| Formula | Space group | Functional | Result |
|---|---|---|---|
| orthorhombic Ga4Mg4Ba3 | Immm, No. 71 | r2SCAN | log moment slope with log volume 0.27; hydrostatic bulk modulus 32.6 GPa |
| AgSb2TeS3 | R-3m | r²SCAN+rVV10 | states at the Fermi level 0.34 per eV per atom |
| TlNpCl6 | P-31c | r²SCAN+rVV10 | site moments (Np) 2.17 μB; site moments (Cl) -0.06 μB |
| BaRuInGa2 | P4/mmm | r2SCAN | bulk modulus 76 GPa |
| tetragonal Ga3ZnNi4Ca2 | P-4m2, No. 115 | r2SCAN | magnetic moment 0.1 μB/atom |
| monoclinic Al2InCl8 | C2/m, No. 12 | r²SCAN+rVV10 | electrons per atom (filled shells, In 5s) 1.4; band centre from the valence band top (filled shells, In 5s) -3.81 eV; electrons per atom (filled shells, In 5p) 1.1; electrons per atom (filled shells, Al 3p) 1.5; electrons per atom (filled shells, Cl 3p) 5.4; band centre from the valence band top (filled shells, Cl 3p) -3.76 eV |
| Rb4U5O16Cl2 | P21/c | r2SCAN | hole mass (at 2° from c) 4.8 m_e; hole mass (along b) 5.2 m_e |
| Pa3P4 | I-43d | r2SCAN | states at the Fermi level per eV per atom of its element (Pa 6d) 0.64; states at the Fermi level per eV per atom of its element (Pa 5f) 2.32; states at the Fermi level per eV per atom of its element (P 3p) 0.10 |
| Mg5Hf3 | P4/mmm | r2SCAN | states at Fermi level with spin-orbit coupling 0.67 per eV per atom; cohesive energy with spin-orbit coupling 3.30 eV/atom |
| Ni2HfSb | P63/mmc | r2SCAN | plasma frequency 3.39 eV; rms Fermi velocity 3.15 ×10⁵ m/s; resistivity times mean free path 15.1 ×10⁻¹⁶ Ω m²; lowest plasma frequency 2.09 eV; highest plasma frequency 3.88 eV; resistivity times mean free path along best axis 12.0 ×10⁻¹⁶ Ω m² |
| tetragonal Ir2TiZrSr | I-4m2, No. 119 | r2SCAN | calculated band gap with spin-orbit coupling 0.00 eV |
| rhombohedral AlZn2MgLa4 | R-3m, No. 166 | r2SCAN | states at the Fermi level per eV per atom of its element (La 5d) 1.46; states at the Fermi level per eV per atom of its element (La 4f) 0.15; states at the Fermi level per eV per atom of its element (Zn 3d) 0.016; states at the Fermi level per eV per atom of its element (Al 3p) 0.74 |
| Pd4Pt7In | P-1 | r2SCAN | mean Bader basin volume (Pd) 14.4 Å³; mean Bader basin volume (Pt) 16.6 Å³; mean Bader basin volume (In) 12.6 Å³ |
| orthorhombic Rh8GeSb2 | Immm, No. 71 | r2SCAN | mean Bader basin volume (Rh) 15.4 Å³; mean Bader basin volume (Ge) 12.0 Å³; mean Bader basin volume (Sb) 18.1 Å³ |
| tetragonal In2Pd9Sc | P4/mmm, No. 123 | r2SCAN | absorption of a small sphere in water (400 to 700 nm) 14 μm²/μm³; absorption of a small sphere in water (700 to 1350 nm) 5.3 μm²/μm³ |
| orthorhombic SnIn5Ca6 | Cmmm, No. 65 | r2SCAN | interband ε2 (0.5 eV) 39; interband ε2 (0.75 eV) 25; interband ε2 (1 eV) 22; interband ε2 (1.25 eV) 23; interband ε2 (1.5 eV) 20; interband ε2 (2 eV) 10 |
| orthorhombic WLaC2 | Pnma, No. 62 | r2SCAN | mean Bader basin volume (La) 19.5 Å³; mean Bader basin volume (W) 13.2 Å³; mean Bader basin volume (C) 13.6 Å³ |
| trigonal Mo7V2 | P-3m1, No. 164 | r2SCAN | bulk modulus 258 GPa |
| Sc4RuRh2Sn | R-3m | r2SCAN | formation energy -0.8 eV/atom |
| hexagonal CuSc2As2 | P63/mmc, No. 194 | r2SCAN | nearest neighbours (Cu–As) 2.30 Å; nearest neighbours (Sc–As) 2.71 Å |
| La5MgAg4 | P4/mmm | r2SCAN | electrons per atom (filled shells, La 5d) 2.4; band centre from the Fermi level (filled shells, La 5d) -1.51 eV; electrons per atom (filled shells, La 4f) 0.1; band centre from the Fermi level (filled shells, La 4f) -1.29 eV; electrons per atom (filled shells, Ag 4d) 9.7; band centre from the Fermi level (filled shells, Ag 4d) -5.03 eV |
| monoclinic Mn2TlKBr6 | C2/c, No. 15 | r²SCAN+U+rVV10 | largest spin moment within a sphere 4.40 μB; best other order less best altermagnet -0.5 meV per magnetic atom |
| monoclinic Ti2CrAg2S6 | C2/m, No. 12 | r2SCAN | density 4.36 g/cm³ |
| tetragonal AlCrRu2 | P4/mmm, No. 123 | r2SCAN | states at the Fermi level 0.94 per eV per atom |